Calculations on a (100)-oriented orthorhombic Rh$_2$Si surface (space group Pnma) (10.7 Å thick film) with r2SCAN meta-GGA yield an E$_{vac}$ − E$_F$ of 4.43 eV. Calculations on a (110)-oriented cubic TiVRuSn surface (space group F-43m) (11.1 Å thick film) with DFT (PBEsol) yield an E$_{vac}$ − E$_F$ of 4.36 eV. With HSE06 hybrid DFT, we obtain for a (110) film of Nb2WMo (about 9 Å thick, with Ta for the outermost Mo) an E$_{vac}$ − E$_F$ of 4.82 eV. Calculations on a (11-20)-oriented rhombohedral NiAgCu$_2$ surface (space group R3m) (6.6 Å thick film) with r2SCAN meta-GGA yield an E$_{vac}$ − E$_F$ of 4.31 eV. With BEEF-vdW, we obtain for a (101)-oriented tetragonal Nb$_4$VGa$_3$ surface (space group I4/mcm) (4.4 Å thick film) an E$_{vac}$ − E$_F$ of 4.08 eV. Calculations on a (11-20)-oriented trigonal Mo$_3$MnGa$_2$C$_2$ surface (space group P3m1) (4.5 Å thick film) with HSE06 hybrid DFT yield an E$_{vac}$ − E$_F$ of 4.02 eV. With optPBE-vdW, we obtain for a (11-20)-oriented rhombohedral Mg$_4$RhAu$_2$Ag surface (space group R-3m) (4.5 Å thick film) an E$_{vac}$ − E$_F$ of 3.86 eV. Calculations on the (101) surface of Y5PdCu4 (space group P4/mmm) (10.1 Å film) with SOGGA yield an E$_{vac}$ − E$_F$ of 3.43 eV. With optB88-vdW, we obtain for the (10-11) surface of Co3Cu2 (space group R-3m) (6.4 Å film) an E$_{vac}$ − E$_F$ of 4.59 eV. Calculations on a (100)-oriented monoclinic Sr$_2$Ag$_2$Ga surface (space group C2/c) (20.0 Å thick film) with r2SCAN meta-GGA yield an E$_{vac}$ − E$_F$ of 2.34 eV. With DFT-LDA, we obtain for a (101)-oriented tetragonal ScZrTe surface (space group P4/nmm) (10.9 Å thick film) an E$_{vac}$ − E$_F$ of 3.37 eV. With HSE12s, we obtain for a (100)-oriented tetragonal TiSiC$_2$ surface (space group P-4m2) (4.8 Å thick film) (remark: doubtful) an E$_{vac}$ − E$_F$ of 4.69 eV. Calculations on a (11-20)-oriented trigonal ordered Hf$_{0.25}$Ti$_{0.75}$As$_{0.5}$P$_{0.5}$ surface (space group P3m1) (8.9 Å thick film) with DFT (PBEsol) yield an E$_{vac}$ − E$_F$ of 4.21 eV. Calculations on a (001)-oriented tetragonal SrIr$_4$In$_6$ surface (space group I-42m) (15.0 Å thick film) with DFT (PBEsol) yield an E$_{vac}$ − E$_F$ of 4.20 eV. Calculations on Sb substituting for Se (site 1 of 3) in a sheet of Hf2SSe3 (1 in 18) with DFT-LDA yield an E$_{vac}$ − E$_F$ of 5.84 eV. With v2-sregTM, we obtain for the (100) surface of ZrTiSn (space group P4/nmm) (9.9 Å film) an E$_{vac}$ − E$_F$ of 4.00 eV.